Calculated properties

LaMnIn5 in P4/mmm; WC; N(E) within ~0.4 eV of E_F 0.594 states/eV per atom; electron spin polarization in an energy window around E_F -26.58 %; highest spin moment of any atom 3.063 μB
Ac2Cu2O5 in C2/m, (110) surface, 7.8 Å film; PBEsol; conduction band minimum below the vacuum level 2.84 eV
Cs2Ga2P2O in C2/m; r2SCAN+D3(BJ) (remark: doubtful: it includes the strain energy of another functional's geometry); enthalpy of formation -1.00 eV/atom
HfSn2SiO8 in Immm, (010)-oriented surface, d_slab = 9.8 Å; HSE06; average nearest-neighbor distance 1.901 Å; z_max − z_min of the slab's atomic positions 8.824 Å; closest atom–atom distance 1.689 Å
KLiTlSb in R3m; r2SCAN; mean atomic volume 32.4 A^3/atom
Ga3AlBAs5 in Imm2; MACE-MPA-0+D3(BJ) (machine-learned potential); arithmetic mean of the Voigt and Reuss shear moduli 33.38 GPa; aggregate Young's modulus Y (VRH) 87.47 GPa; isotropic Poisson ratio (VRH) 0.310; empirical-model Hv 5.040 GPa; speed of sound (longitudinal, polycrystalline) 4.959 km s⁻¹; shear sound speed (polycrystalline) 2.601 km s⁻¹
Ag2AuGaF6 in C2/m, neutral vacant fluorine site (2-fold site), 30-atom supercell, elemental reference states; SevenNet-l3i5 (machine-learned potential); formation energy 2.96 eV
TaTi5C4Si2 in P-3m1, hafnium atom occupying a titanium lattice site (site 1 of 3), site fraction 1/20; r2SCAN; substitutional energy 0.18 eV
β-USi2 in P6/mmm, (11-20) surface, 6.0 Å film; PBEsol+SOC (remark: doubtful: differences from other cells or methods may come from unequal k-meshes, smearings or other settings); highest spin moment of any atom 1.510 μB; maximum absolute local orbital moment 2.169 μB
ordered Ta0.5Nb0.5W in Fm-3m, (110)-oriented surface, d_slab = 9.1 Å; r2SCAN+SOC; work function φ 4.79 eV
Co4Pd in R-3m, (10-11)-oriented surface, d_slab = 4.4 Å; r2SCAN; surface energy 2.20 J/m²
NiPdTl12 in I4/mmm; PBEsol+DMFT; largest lasting magnetic moment of any d shell in the paramagnetic regime 0.109 μB; maximum equal-time d-shell moment 0.978 μB; quasiparticle mass enhancement factor m*/m_b 1.094
InGaNSb in Pmn21; r2SCAN; length of lattice vector a 3.862 Å; lattice constant b 6.846 Å; lattice parameter c 6.418 Å
IrAl2 in P-62m; r2SCAN; theoretical band-gap energy 0.00 eV
BaMgS2O8 in R-3, neutral vacant magnesium site, 48-atom supercell; r2SCAN; net spin magnetic moment per cell 2 μB; highest spin moment of any atom 0.104 μB
indium monoantimonide, ruthenium atom occupying an indium lattice site, site fraction 1/16; LDA (remark: doubtful: the moment doesn't fit the electron count, so bands are partly filled on this k-mesh); net spin magnetic moment per cell 0.749 μB; highest spin moment of any atom 0.318 μB
La2Y2Sc2O9 in Cm; HSE06; theoretical largest eigenvalue gap in the neighborhood of the Fermi level 5.349 eV; theoretical energy of the lowest unoccupied state relative to the highest occupied state 5.349 eV
Sc3ZrO6 in P21/m; rev-vdW-DF2 (remark: doubtful: it includes the strain energy of another functional's geometry); enthalpy of formation -3.64 eV/atom
Ti5CN4 in I4/mmm; rMS-RPBEl; N(E) within ~0.2 eV of E_F 0.373 states/eV per atom
cadmium(II) sulfide in R3m, (11-20)-oriented surface, d_slab = 4.1 Å; r2SCAN; surface energy 0.38 J/m²
V7Ge in Pm-3, As substituting for Ge, 1 in 4; r2SCAN; length of lattice vector a 4.738 Å; ⟨d_NN⟩ (dopant site, 12-fold coordination) 2.656 Å; volumetric strain based on volume per atom -0.103 %
ordered CrTa0.5Nb0.5F6 in I4/mmm; r2SCAN; net spin moment 0.22 μB per atom
dimolybdenum nitride in Pmmn, neutral vacant nitrogen site, 24-atom host supercell, N-rich regime; LDA (remark: doubtful: it includes the strain energy of another functional's geometry); formation energy 2.87 eV
SrHBr2 in Pm; rSCAN; m_e* 0.57 mₑ